Rb2Mn4S5 (space group C2/m); PBE; formation energy -0.9 eV/atom
La3CoAl (space group R3); r²SCAN; formation energy -0.1 eV/atom
Ba2MnO2(BO3) (space group Ima2); r2SCAN+U+rVV10; formation energy -2.8 eV/atom
Sc2Pt2In (space group P4/mbm); r²SCAN; formation energy -1.1 eV/atom
cubic SrSnO3; r²SCAN; formation energy -2.4 eV/atom
Li2RhCdSn (space group R3m); r2SCAN+rVV10; formation energy -0.4 eV/atom
AgPtF6 (space group P-1); HSE06; formation energy -1.4 eV/atom
Ca4FeO5 (space group R-3m); r2SCAN+U+rVV10; formation energy -2.9 eV/atom
Rb5NaP2 (space group P-6m2); LAK; formation energy -0.3 eV/atom
RbGaF3 (space group Fm-3m); r²SCAN; formation energy -2.7 eV/atom
Ba2PbWO6 (space group I4/m); HSE06; formation energy -2.3 eV/atom
CaNi2As2 (space group P4/nmm); r²SCAN; formation energy -0.7 eV/atom
Ta2O4TeI (space group Cm); r²SCAN; formation energy -2.2 eV/atom
Li2GeO3 (space group P21/c); r²SCAN; formation energy -2.1 eV/atom
Hf2Ni2Sn (space group P4_2/mnm); PBE; formation energy -0.6 eV/atom
EuSiF6 (space group P-31c); r²SCAN; formation energy -3.7 eV/atom
Rh14B5 (space group Cm); r²SCAN; formation energy -0.2 eV/atom
Ca3Mn2CoSi3 (space group C2/m); r²SCAN; formation energy -0.5 eV/atom
PuV2O7 (space group Cmc21); r²SCAN; formation energy -2.7 eV/atom
BaPtO2 (space group Cmcm); HSE06; formation energy -1.7 eV/atom
NiS2 (space group P2_1/c); PBE; formation energy -0.3 eV/atom [experimental value: NiS2 (cubic, Pa-3): formation enthalpy = -131.38 kJ/mol (298.15 K)]
NaIrO3 (space group R-3); r2SCAN+rVV10; formation energy -1.2 eV/atom
K2AgCuF6 (space group Fm-3m); r²SCAN; formation energy -2.2 eV/atom
K2LiLuF6 (space group Fm-3m); r2SCAN+rVV10; formation energy -3.6 eV/atom